Computed values

| compound | space group | theory | remark | energy of mixing from Pb4SSe3 and Pb4STe3 in the R-3m structure [meV/atom] |
|---|---|---|---|---|
| monoclinic Pb$_{8}$S$_{2}$SeTe$_{5}$ | P2/m | HSE12 | doubtful: it includes the strain energy of another functional's geometry | 5.128 |